Computed values

compound & symmetry & system & method & remark & surface formation energy [J m-2] & observed \\
\hline
CdZn4Se5 & I-4m2 & (100) surface, 8.0 Å film & PET-OMat-S (machine-learned potential) & - & 0.28 & - \\
Na & P63/mmc & (0001) surface, 12.4 Å film & SevenNet-0 (machine-learned potential) & - & 0.10 & Na (bcc, Im-3m): mean surface energy 0.273 J/m² (polycrystal, ultrasonic measurement) \\
LaCu2Ge2 & I4/mmm & (100) surface, 4.2 Å film & SevenNet-l3i5 (machine-learned potential) & - & 1.12 & - \\
Au3CuSn4(100) & No. 12 & 5.4 Å film & PBE+D3 & doubtful: it includes the strain energy of another functional's geometry & 1.17 & - \\